Relaxed structures from a DFT study of these cases:
- MoO2Cl2 adsorbed on a full inhibitor layer of iodoethane (bound by EtI → C2H5* + I*; 1.7 per nm²) on bare TiN(100)
- the reaction MoO2Cl2 → MoO2Cl* + Cl* at a full inhibitor layer of iodoethane (bound by EtI → C2H5* + I*; 1.7 per nm²) on bare TiN(100)
- MoO2Cl2 adsorbed on a full inhibitor layer of iodoethane (bound by EtI → C2H5* + I*; 1.7 per nm²), less one molecule per cell, on bare TiN(100)
- the reaction MoO2Cl2 → MoO2Cl* + Cl* at a full inhibitor layer of iodoethane (bound by EtI → C2H5* + I*; 1.7 per nm²), less one molecule per cell, on bare TiN(100)

They can include metastable forms and reference structures, such as a clean host or a free molecule. Learned potentials proposed many of the starting structures, and made any amorphous part.

A slab (C4H10I2N80Ti80), relaxed in r2SCAN+rVV10 with the first 80 atoms held:
176
Lattice="13.3585 0 0 0 13.3585 0 0 0 25" pbc="T T F"
N 0 0 6
N 6.679 0 6
Ti 4.676 0.668 6
Ti 11.355 0.668 6
N 2.672 1.336 6
N 9.351 1.336 6
Ti 0.668 2.004 6
Ti 7.347 2.004 6
N 5.343 2.672 6
N 12.023 2.672 6
Ti 3.34 3.34 6
Ti 10.019 3.34 6
N 1.336 4.008 6
N 8.015 4.008 6
Ti 6.011 4.676 6
Ti 12.691 4.676 6
N 4.008 5.343 6
N 10.687 5.343 6
Ti 2.004 6.011 6
Ti 8.683 6.011 6
N 0 6.679 6
N 6.679 6.679 6
Ti 4.676 7.347 6
Ti 11.355 7.347 6
N 2.672 8.015 6
N 9.351 8.015 6
Ti 0.668 8.683 6
Ti 7.347 8.683 6
N 5.343 9.351 6
N 12.023 9.351 6
Ti 3.34 10.019 6
Ti 10.019 10.019 6
N 1.336 10.687 6
N 8.015 10.687 6
Ti 6.011 11.355 6
Ti 12.691 11.355 6
N 4.008 12.023 6
N 10.687 12.023 6
Ti 2.004 12.691 6
Ti 8.683 12.691 6
Ti 0 0 8.112
Ti 6.679 0 8.112
N 4.676 0.668 8.112
N 11.355 0.668 8.112
Ti 2.672 1.336 8.112
Ti 9.351 1.336 8.112
N 0.668 2.004 8.112
N 7.347 2.004 8.112
Ti 5.343 2.672 8.112
Ti 12.023 2.672 8.112
N 3.34 3.34 8.112
N 10.019 3.34 8.112
Ti 1.336 4.008 8.112
Ti 8.015 4.008 8.112
N 6.011 4.676 8.112
N 12.691 4.676 8.112
Ti 4.008 5.343 8.112
Ti 10.687 5.343 8.112
N 2.004 6.011 8.112
N 8.683 6.011 8.112
Ti 0 6.679 8.112
Ti 6.679 6.679 8.112
N 4.676 7.347 8.112
N 11.355 7.347 8.112
Ti 2.672 8.015 8.112
Ti 9.351 8.015 8.112
N 0.668 8.683 8.112
N 7.347 8.683 8.112
Ti 5.343 9.351 8.112
Ti 12.023 9.351 8.112
N 3.34 10.019 8.112
N 10.019 10.019 8.112
Ti 1.336 10.687 8.112
Ti 8.015 10.687 8.112
N 6.011 11.355 8.112
N 12.691 11.355 8.112
Ti 4.008 12.023 8.112
Ti 10.687 12.023 8.112
N 2.004 12.691 8.112
N 8.683 12.691 8.112
N 0.005 0.01 10.245
N 6.679 0 10.244
Ti 4.668 0.644 10.221
Ti 11.347 0.668 10.224
N 2.671 1.336 10.245
N 9.353 1.347 10.244
Ti 0.679 2.039 10.226
Ti 7.353 2.003 10.227
N 5.34 2.674 10.246
N 12.022 2.671 10.248
Ti 3.317 3.35 10.225
Ti 10.031 3.379 10.226
N 1.332 4.006 10.244
N 8.014 4.009 10.247
Ti 6.017 4.705 10.227
Ti 12.694 4.673 10.231
N 4.008 5.343 10.247
N 10.689 5.342 10.24
Ti 1.994 5.968 10.221
Ti 8.688 6.01 10.232
N 0.001 6.678 10.242
Ti 4.685 7.34 10.228
Ti 11.338 7.307 10.221
N 2.672 8.011 10.245
N 9.351 8.015 10.248
Ti 0.666 8.686 10.226
Ti 7.341 8.655 10.232
N 5.344 9.349 10.249
N 12.022 9.341 10.242
Ti 3.349 10.044 10.22
Ti 10.027 10.017 10.225
N 1.336 10.686 10.243
N 8.011 10.679 10.245
Ti 5.994 11.359 10.223
Ti 12.691 11.357 10.223
N 10.686 12.022 10.238
Ti 2.019 12.682 10.221
Ti 8.682 12.689 10.224
N 6.682 6.68 10.268
N 4.008 12.023 10.259
Ti 2.674 1.328 12.245
Ti 9.344 1.331 12.237
Ti 5.353 2.666 12.228
Ti 12.024 2.672 12.242
Ti 8.01 4.016 12.247
Ti 0 6.679 12.232
Ti 2.668 8.023 12.227
Ti 12.028 9.359 12.233
Ti 1.342 10.69 12.244
Ti 8.019 10.685 12.234
Ti 10.687 12.023 12.234
Ti 6.672 13.354 12.245
Ti 13.353 13.352 12.231
N 4.68 0.683 12.334
N 3.346 3.328 12.34
N 6.004 4.656 12.332
Ti 4.008 5.342 12.263
N 2 6.024 12.335
N 8.69 6.01 12.325
N 4.655 7.354 12.333
N 11.366 7.353 12.33
Ti 9.354 8.01 12.257
Ti 5.343 9.351 12.255
N 3.333 10.004 12.337
N 6.026 11.349 12.337
N 1.987 12.696 12.329
N 11.353 0.669 12.383
N 0.665 1.998 12.375
N 7.346 2.004 12.385
N 10.02 3.337 12.376
N 12.691 4.674 12.352
Ti 6.664 6.687 12.427
N 0.667 8.68 12.385
N 7.352 8.696 12.351
N 10.022 10.017 12.381
N 12.691 11.357 12.383
Ti 4.006 12.022 12.408
N 8.683 12.689 12.383
Ti 1.347 3.999 12.531
Ti 10.684 5.343 12.541
C 1.556 4.178 14.658
C 10.592 5.542 14.667
H 3.225 5.599 14.681
H 9.608 7.494 14.756
H 3.697 3.913 14.972
H 0.767 4.873 14.978
H 9.72 4.945 14.967
H 1.306 3.207 15.105
H 11.472 5.047 15.099
H 11.357 7.546 15.055
C 2.913 4.653 15.157
I 6.559 6.61 15.182
C 10.453 6.953 15.22
I 3.97 12.051 15.176
H 2.94 4.869 16.231
H 10.23 6.974 16.292
